First-principles data

We ran hybrid DFT (HSE06) on neutral Cu_Te (next to 1 Cu, 1 Hg and 2 In) in CuHgInTe3 [#8] (36-atom supercell, elemental reference states) (remark: doubtful: it includes the strain energy of another functional's geometry) and found that its formation energy is 3.09 eV. We ran r2SCAN+rVV10 on neutral Ba_i in Ba6PtS5 [#12] (36-atom supercell, elemental reference states) (remark: doubtful: it includes the strain energy of another functional's geometry) and found that its formation energy is 2.76 eV. When neutral Pd_Cu in Hf4PdCu [#123] (54-atom supercell, elemental reference states) is calculated with MS-PBEl (remark: doubtful: it includes the strain energy of another functional's geometry), the formation energy is -1.12 eV. When neutral V_W (site 2 of 2) in Ta2W3C5 [#38] (30-atom supercell, elemental reference states) is calculated with DFT-PBEsol, the formation energy is 5.54 eV. We ran PET-OMAD-S (machine-learned potential) on neutral V_Al (site 4 of 7) in Hf5Al11 [#99] (supercell size: 32 atoms, chemical potential limit: Hf-rich) and found that its formation energy is 1.04 eV. We ran DFT (r2SCAN) on neutral V_La in La3Pd2Ag [#167] (24-atom supercell, elemental reference states) and found that its formation energy is 2.44 eV. We ran DFT (r2SCAN) on neutral V_Al (8-fold site) in Hf4Ta2Al3C3 [#15] (24-atom supercell, elemental reference states) and found that its formation energy is 3.15 eV. We ran r2SCAN+SOC on a neutral S vacancy (site 2 of 3) in a sheet of Hf2PtS3Se3 (27-atom cell, from the pure elements) (remark: doubtful: it includes the strain energy of another functional's geometry) and found that its formation energy is 1.99 eV. We ran PET-OMat-S (machine-learned potential) on a neutral Ti vacancy (site 3 of 3) in Ti5Cu3 [P4/mmm] (32-atom cell, Cu-rich) and found that its formation energy is 2.54 eV. We ran r2SCAN+SOC on neutral V_Zn (site 5 of 5) in La2Zn7Ga [#115] (30-atom supercell, elemental reference states) and found that its formation energy is 1.40 eV. We ran DFT (r2SCAN) on neutral S_i in ordered Cd0.125Zn0.875S0.875Se0.125 [#6] (32-atom supercell, elemental reference states) and found that its formation energy is 2.02 eV. We ran OFR2 on a neutral Ir vacancy in Ti2Ir6B [Fm-3m] (36-atom cell, from the pure elements) (remark: doubtful: it includes the strain energy of another functional's geometry) and found that its formation energy is 2.00 eV. We ran DFT (r2SCAN) on neutral V_P (4-fold site) in Na3Ca3InP4 [#186] (44-atom supercell, elemental reference states) and found that its formation energy is 3.46 eV. We ran DFT (r2SCAN) on neutral V_Te (site 1 of 6) in Mg2Zn5STe6 [#160] (42-atom supercell, elemental reference states) and found that its formation energy is 3.13 eV. We ran DFT-PBEsol on a neutral La interstitial in La3W2N6 [I4/mmm] (33-atom cell, from the pure elements) and found that its formation energy is 3.83 eV. We ran optB88-vdW on neutral V_Sn in Ni3InSn2 [#191] (36-atom supercell, elemental reference states) (remark: doubtful: it includes the strain energy of another functional's geometry) and found that its formation energy is 1.61 eV. We ran rev-vdW-DF2 on a neutral Se-on-S antisite in PbSn2S2Se [P21] (24-atom cell, from the pure elements) (remark: doubtful: it includes the strain energy of another functional's geometry) and found that its formation energy is 0.24 eV. When a neutral Co vacancy in CoAgCu [C2/m] (36-atom cell, from the pure elements) is calculated with hybrid DFT (HSE06) (remark: doubtful: it includes the strain energy of another functional's geometry), the formation energy is 0.16 eV. When neutral v_Ga in VPtGa [#107] (27-atom supercell, elemental reference states) is calculated with DFT (r2SCAN), the formation energy is 1.25 eV. We ran r2SCAN+SOC on neutral V_Ba in BaMg6Sn2 [#123] (36-atom supercell, elemental reference states) (remark: doubtful) and found that its formation energy is 3.33 eV. When neutral V_Ti in ordered Zr0.5Ti0.5NbN2 [#156] (32-atom supercell, elemental reference states) is calculated with hybrid DFT (HSE06) (remark: doubtful: it includes the strain energy of another functional's geometry), the formation energy is 4.16 eV. We ran rev-vdW-DF2 on neutral V_Tl in TlCuSe [#129] (24-atom supercell, elemental reference states) and found that its formation energy is 0.49 eV. When a neutral Pt-on-Al antisite (8-fold site) in RuPtNi2Al2 [P4mm] (24-atom cell, from the pure elements) is calculated with PET-OMat-S (machine-learned potential), the formation energy is 0.79 eV. We ran DFT-PBEsol on a neutral Se vacancy (next to 6 Sn) in SrSn2Se3 [P-3m1] (24-atom cell, from the pure elements) and found that its formation energy is 2.32 eV. We ran PET-MAD-S 1.6 (machine-learned potential) on neutral V_P (site 1 of 3) in In5GaP3As3 [#6] (24-atom supercell, elemental reference states) and found that its formation energy is 2.56 eV. We ran SCAN+rVV10 on neutral V_O in FrAsTeO6 [#149] (27-atom supercell, elemental reference states) (remark: doubtful: it includes the strain energy of another functional's geometry) and found that its formation energy is 2.44 eV. When neutral V_In (next to 1 N) in ordered In1.5Ga0.5NAs [#8] (48-atom supercell, elemental reference states) is calculated with PBEsol+D3(BJ) (remark: doubtful: it includes the strain energy of another functional's geometry), the formation energy is 2.56 eV. We ran WC on a neutral Si-on-C antisite (4-fold site) in Ge5Si5C2 [P3m1] (36-atom cell, from the pure elements) (remark: doubtful: it includes the strain energy of another functional's geometry) and found that its formation energy is -2.09 eV. We ran DFT-PBEsol on neutral V_Ag in Mg6Ag2Ga [#164] (36-atom supercell, elemental reference states) and found that its formation energy is 0.98 eV. We ran OFR2 on neutral La_i in La5Ag2In [#140] (32-atom supercell, elemental reference states) (remark: doubtful: it includes the strain energy of another functional's geometry) and found that its formation energy is 0.65 eV. We ran hybrid DFT (HSE06) on neutral V_Bi in Bi2WO6 [#136] (36-atom supercell, elemental reference states) (remark: doubtful: it includes the strain energy of another functional's geometry) and found that its formation energy is 4.77 eV. We ran AM05 on neutral H_i in TaNb2Mn3 [#123] (24-atom supercell, elemental reference states) (remark: doubtful: it includes the strain energy of another functional's geometry) and found that its formation energy is 0.11 eV.